Simulation summary

## the aqueous cleavage of the Si-O bond of Si(OH)2F-OSiH3 (a cluster model of SiO2) by water (helped by acetic acid), 3 further explicit waters, etchant at 1 mol/L, associative path
ωB97M-V/SMD//B3LYP-D4 results
remark: this method missed its lab check
relative electronic energy of intermediate 3 (adduct, separated reactants as zero): -15.5 kJ/mol
electronic energy change from the isolated reactants to the fourth TS (cleavage of the silicon–oxygen bond): -15.8 kJ/mol
electronic energy of the exit-channel complex relative to the separated-reactant asymptote: -40.9 kJ/mol

## clean (101) facet of anatase-phase TiO2, ordered monolayer of the amine C18H39N (R-NH2 → RNH2*, R = octadecyl), 5.17 × 10¹⁴ molecules/cm², 2 per cell
rev-vdW-DF2 results
remark: this kind of calculation missed its lab check; such changes were mostly too negative
work function shift relative to the uncoated surface, from the vacuum potential step in the absence of band bending: -2.89 eV

## polar orthorhombic Hf0.5Zr0.5O2 whose cation sites are 6.25% La and 3.12% Ti, with 1.56% of the O sites vacant to compensate, 0 GPa, one Zr15Hf14La2TiO63 quasirandom supercell, lowest of the unconstrained ferroelectric switching paths found, 32 formula units
LDA results
remark: not checked against measurements
polarisation switching barrier: 17.7 meV per formula unit

## exchange reaction TaI5(g) + Al(CH3)2Cl(g) → TaClI4(g) + Al(CH3)2I(g)
collision-limit rate theory on PBE0-D3(BJ)//ωB97X-D3(BJ) results
remark: not checked against measurements; no saddle was found, and the real rate may be far lower
base-10 logarithm of an upper limit to the limiting high-pressure rate constant k_∞ in cm³ molecule⁻¹ s⁻¹ at 100 °C: -9.7
base-10 logarithm of an upper limit to the limiting high-pressure rate constant k_∞ in cm³ molecule⁻¹ s⁻¹ at 200 °C: -9.6
base-10 logarithm of an upper limit to the limiting high-pressure rate constant k_∞ in cm³ molecule⁻¹ s⁻¹ at 300 °C: -9.6
base-10 logarithm of an upper limit to the limiting high-pressure rate constant k_∞ in cm³ molecule⁻¹ s⁻¹ at 400 °C: -9.6

## non-crystalline In-Zn oxide of metal composition In:Zn = 5:1, In atom (bonded to 5 O; to 6 O without the defect; 2.45 Å from the defect) at an O vacancy (charge 0; the missing O was bonded to 3 In; nearest metals In at 1.9 Å, In at 2.5 Å, In at 2.5 Å, In at 3.1 Å and In at 3.3 Å)
LAK on r2SCAN geometries results
remark: such values missed their lab check, which had only other elements; a learned potential made the glass; it may ionize in a larger cell
¹¹⁵In quadrupolar coupling constant C_Q: -228 MHz

## fluorine substituting for oxygen in amorphous indium gallium zinc oxide (In:Ga:Zn = 1:1:2), on a threefold-coordinated O site with Ga (1.80, 1.88 Å) and Zn (1.96 Å) neighbors in the pristine host
DD-PBE0 results
remark: a learned potential made the glass; not checked against measurements; one site in one model
ΔE_rxn of O vacancy filling (½F2 reference, charge 0 → +1, E_F = E_C, negative when favored): -3.57 eV
ΔE_rxn of O vacancy filling (½F2 reference, charge +2 → +1, E_F = E_C, negative when favored): -4.49 eV

## reaction Rh(EtCp)(cod)* → Rh(cod)* + (EtCp)* on Rh(111), cod: 1,5-cyclooctadiene
harmonic transition-state theory on RPBE//rev-vdW-DF2 results
remark: the path may rise further; only an estimate, as no saddle converged; the reactant is unbound in this method, so this means little
log10 of the forward rate coefficient in s⁻¹ at 200 °C: 4.7
log10 of the forward rate coefficient in s⁻¹ at 300 °C: 6.0
log10 of the forward rate coefficient in s⁻¹ at 400 °C: 7.0

## dissociation of C3F3 into CFCCF and F in the gas phase, parent molecule: trifluoropropargyl radical
PBE0-D3(BJ)//ωB97X-D3(BJ) results
remark: not checked against measurements; a ground state's spin is unsure
bond cleavage energy at 0 K: 4.93 eV

## Ge-I, substitutional lead, zero net charge
HSE06 (partly with r2SCAN force constants) + T-matrix and Boltzmann transport results
remark: the same calculation in r2SCAN missed its lab check
critical defect density n_c for a 10% loss of lattice thermal conductivity (LTC) at 300 K: 7.1e+18 cm⁻³
critical defect density n_c for a 50% loss of lattice thermal conductivity (LTC) at 300 K: 1.7e+20 cm⁻³

## monoclinic ZrO2(-111) ALD starting surface with 4.5 bridging hydroxyls (OH) per nm², reaction OH* + CF3COOH → O2CCF3* + H2O (surface group's replacement), 1.33 nm² supercell
RPBE//r2SCAN+rVV10 results
remark: not checked against measurements; a barrierless path may exist; a higher saddle may lie on the way; a lower path may exist; the product isn't quite the equation's; the saddle covers only a later part of the step
activation energy from the start of the reaction path: 0.25 eV
transition-state energy relative to the separated reactants: -0.54 eV
barrier for the back reaction of the adsorbed products: 0.33 eV
overall activation energy, largest rise from any state to a later one, with desorption included: 0.38 eV

## amorphous SiO2 with 4.1 OH per nm², reaction O-[C4H12NSi]* + MoO2Br2 → O-MoOBr2(O[C4H12NSi])* at a full inhibitor layer of bis(dimethylamino)dimethylsilane (bound by SiMe2(NMe2)2 + H* → SiC4H12N* + C2H7N; 2.1 per nm²), less one molecule per cell,, 1.45 nm² cell, gas at 10 Pa
transition-state theory on HSE06-D3(BJ)//r2SCAN+rVV10 results
remark: not checked against measurements; an unconfirmed saddle; one patch of a glass that a learned potential made; the product can fall back, so it assumes a further step that takes 1 s; the reference layer relaxed to a lower form; the slab has a lower form; with estimated vibrations
log10(net TOF / s⁻¹) at 250 °C, without competing reactions: -10.2
log10(net TOF / s⁻¹) at 400 °C, without competing reactions: -9.3
log10(net TOF / s⁻¹) at 550 °C, without competing reactions: -10.1

## hydrogenated amorphous silicon carbonitride (SiCN:H) with 21% H (modelled as Si46N32C26H28), one Kr atom, at one cell's lowest site, centred 2.22 Å from the nearest atom of the undisturbed glass, closest contact Kr to H 2.28 Å
rev-vdW-DF2 on r2SCAN+rVV10 geometries results
remark: not checked against measurements; the glass is a bond-switching model
E_sol (vs. free gas, < 0 if bound): 0.43 eV

## reaction H2* + I* → HI* + H* on Al-terminated γ-TiAl(110)
harmonic transition-state theory on optB88-vdW//rev-vdW-DF2 results
remark: the same calculation in rev-vdW-DF2 missed its lab check on barriers; probably too high; only an estimate, as no saddle converged
log10 of the forward rate constant in site⁻¹ s⁻¹ at 200 °C and unit coverages: -5.0
log10 of the forward rate constant in site⁻¹ s⁻¹ at 300 °C and unit coverages: -2.2
log10 of the forward rate constant in site⁻¹ s⁻¹ at 400 °C and unit coverages: -0.3
log10 of the reverse rate constant in s⁻¹ at 300 °C, per site at unit coverages: 6.3

## non-crystalline In–Ga–Zn oxide with [In]:[Ga]:[Zn] = 4:1:1, In atom (with a share of the trapped electrons; neighbours O at 2.15, 2.16, 2.30, 2.37 and 2.48 Å; nearest metal In at 2.82 Å; 2.36 Å from the defect) at interstitial H (charge -1; as a hydroxyl; nearest metals In at 2.4 Å, Zn at 2.5 Å, In at 2.5 Å, In at 2.8 Å and In at 2.9 Å)
HSE06 on r2SCAN geometries results
remark: such values missed their lab check, which had only other elements; a learned potential made the glass; metals trap two of the electrons, and in HSE06 such forms are almost never as stable as charge +1; includes a lasting rearrangement of the glass
¹¹⁵In quadrupolar coupling constant C_Q: -296 MHz
electric field gradient asymmetry parameter: 0.68

## product complex of the gas-phase protolysis Rh(C2H4)2Cp + HI → Rh(C2H4)2I + CpH, multiplicity: singlet
PW6B95-D3(BJ)//ωB97X-D3(BJ) results
remark: not checked against measurements
enthalpy at 298 K with respect to the infinitely separated reactants: -30.9 kJ/mol

## amorphous hydrogenated silicon carbonitride (a-SiCN:H) containing 39 at.% hydrogen (Si36N22C28H54 model), reaction Si-CH3 + H2S → Si-SH + CH4 of one molecule with one Si-CH3 bond, mean from a sample of 3 typical bonds
rev-vdW-DF2 on r2SCAN+rVV10 geometries results
remark: barely checked against measurements; the glass is a bond-switching model; probably about 0.2 eV too low, to judge by coupled cluster on molecules
energy of the activated complex relative to the free gas and the bare glass: 1.96 eV
energy barrier relative to the most stable pre-reaction complex at the bond: 2.26 eV

## non-crystalline InGaZnO4, Ga atom (bonded to 4 O at 1.79 to 1.90 Å), no defects, quench #3
LAK on r2SCAN geometries results
remark: such values missed their lab check; a learned potential made the glass
⁷¹Ga C_Q: -14.1 MHz

## S at the Mo(110)/β-Si3N4(0001) coincidence interface, solute coverage 1 atom per 1.05 nm², 15:2 coincidence cell, 19.5° rotation, Si3N4 strained 3.6% and 1.5%
RPBE results
remark: the same calculation in r2SCAN missed its lab check; an idealized interface, with no sites tried inside the Si3N4; the fracture surfaces are metastable; includes a transfer of charge that parted faces wouldn't have
change in Griffith work of interfacial separation per solute atom (Rice-Wang, negative if embrittling), solute on the Si3N4 fracture surface: -0.41 eV

## gas-phase reaction InCl2(SH) → InCl2 + SH
a collision-limit estimate on r2SCAN-D4//PBE0-D3(BJ) results
remark: not checked against measurements
log10 of an upper bound on the high-pressure rate constant in s⁻¹ at 200 °C: -13.5
log10 of an upper bound on the high-pressure rate constant in s⁻¹ at 300 °C: -8.1
log10 of an upper bound on the high-pressure rate constant in s⁻¹ at 400 °C: -4.3

## a shorted capacitor of tetragonal (P4mm) BaTiO3 (001) between Pd(001) electrodes, 17 cation planes thick, ending in TiO2, fcc Pd strained to fit the film, abrupt single-domain model
HSE06 band edges on the r2SCAN+rVV10 line-up results
remark: this method missed its lab check; carriers spilled into the film in r2SCAN+rVV10, so barriers and fields reflect a pinned band edge, not the interface
Φ_n (P pointing away from the interface): 0.80 eV
n-type SBH (polarization into the interface): 0.14 eV
hole Schottky barrier height with polarization pointing away from the interface: 2.52 eV
hole SBH at the interface on the head side of the polarization vector: 3.17 eV

## non-crystalline In-Zn oxide of metal composition In:Zn = 1:1, In atom (bonded to 5 O; to 6 O without the defect; 2.57 Å from the defect) at an O vacancy (charge +2; the missing O was bonded to 3 In and 1 Zn; nearest metals Zn at 2.1 Å, In at 2.4 Å, In at 2.6 Å, In at 2.7 Å and Zn at 2.8 Å)
r2SCAN results
remark: such values missed their lab check, which had only other elements; a learned potential made the glass; the sign means little, as η is near 1
¹¹⁵In quadrupolar coupling constant C_Q: -153 MHz
electric field gradient asymmetry parameter: 0.97

## gaseous HfF4(OMe2), name: (dimethyl ether)tetrafluorohafnium
PBE0-D3(BJ)//ωB97X-D3(BJ) results
remark: not checked against measurements; the ion is at best metastable; a dipole-bound anion wouldn't show in this basis
adiabatic electron affinity: -0.30 eV

## α-Al2O3 (R-3c), Si on Al's site, charge +1, no free-carrier scattering, 1e20 defects/cm³, averaged over directions
PBEsol (partly with r2SCAN force constants) + T-matrix and Boltzmann transport results
remark: the same calculation in r2SCAN missed its lab check on dopants that give free carriers
phonon thermal conductivity at 300 K with the defect's mass mismatch but unchanged force constants: 36.5 W m⁻¹ K⁻¹

## second intermediate in the aqueous cleavage of the Ge-Ge bond of Ge(GeH3)(OH)2-GeH3 (a cluster model of germanium) by water, 3 further explicit waters, in pure water, associative path; at this point: with the bond broken and a new group on the center
B3LYP-D4/C-PCM results
length of the Ge–Ge bond to the leaving group: 4.181 Å

## one absorbed water molecule (undissociated or split into a hydroxyl pair) in an amorphous oxide with cation ratio In:Ga:Zn = 2:1:2, at a site beside a void where it rests at charge 0 as two hydroxyls, with O bonded to Zn at 1.90 Å, In at 2.18 Å, and O bonded to Zn at 2.06 Å, Zn at 2.16 Å, Zn at 2.22 Å
DD-PBE0 results
remark: a learned potential made the glass; not checked against measurements, and a related check on crystals missed; one site in one model; includes a lasting rearrangement of the glass
energy of two hydroxyls relative to the intact molecule: -0.20 eV

## AlN:Y (16.7 cat%), layered hexagonal structure with the layers fixed flat, -1% biaxial strain relative to the wurtzite phase's (0001) plane, one Al40Y8N48 SQS cell
HSE06 on r2SCAN+rVV10 geometries results
remark: this method missed its lab check
computed band gap (counting any defect levels): 3.44 eV

## InAl7N8 (Cm), Be on In's site, an ordered alloy
r2SCAN results
number of unpaired spins in charge state 0: 1
number of unpaired spins in charge state -1: 0.0

## the reaction Co(Me-amd)* + H* → Co* + HMe-amd* on Al/Co-terminated CoAl(110), HMe-amd: N,N'-dimethylacetamidine, Me-amd: N,N'-dimethylacetamidinate
rev-vdW-DF2 results
remark: this method missed its lab check; the program warned about an electronic state
ΔE‡ from the separately adsorbed reactants: 1.40 eV

## an isolated pair of neutral He atoms, lowest electronic state found, the interaction energy over the bare nuclei's repulsion
scalar-relativistic r2SCAN results
remark: this method missed its lab check on noble gases' repulsion below 80 eV
screening function χ at an internuclear separation of 1.2 Å: 0.0379
screening function χ at an internuclear separation of 1.3 Å: 0.0274
screening function χ at an internuclear separation of 1.4 Å: 0.0197
screening function χ at an internuclear separation of 1.5 Å: 0.0141
screening function χ at an internuclear separation of 1.6 Å: 0.0100
screening function χ at an internuclear separation of 1.8 Å: 0.00504

## interstitial O in a heterostructure of amorphous HfO2 between Ti3AlC(001) electrodes, N = 7.2×10¹³ cm⁻², 1.2 Å from the electrode's outermost plane at interface 1
HSE06 results
remark: one site in one model; run without spin
Bader electron transfer from the defect to the electrode: -1.10
atoms-in-molecules (AIM) net charge on the oxygen atom: -1.53 e

## adsorbed Ag monomer at a type-B step (triangular microfacet) on Co(0001)
RPBE results
remark: the same calculation in r2SCAN+rVV10 missed its lab check on barriers
E_d on the upper terrace (hop mechanism): 0.034 eV
activation energy for adatom hopping along the foot of the step: 0.235 eV
E_a for step descent by hopping (initial state at the upper step edge): 0.389 eV
Ehrlich–Schwöbel barrier via hopping (saddle-point energy at the step minus that on the terrace): 0.351 eV
step-descent barrier by exchange, from the upper step edge: 0.726 eV
ES barrier for descent by exchange, E_saddle(step) − E_saddle(terrace): 0.688 eV

## amorphous Ga-Zn oxide (Ga:Zn = 2:1), Zn atom (bonded to 5 O at 2.00 to 2.15 Å), defect-free, quenched sample 1
r2SCAN results
remark: such values missed their lab check; a learned potential made the glass
⁶⁷Zn C_Q: 15.5 MHz
electric field gradient asymmetry parameter: 0.18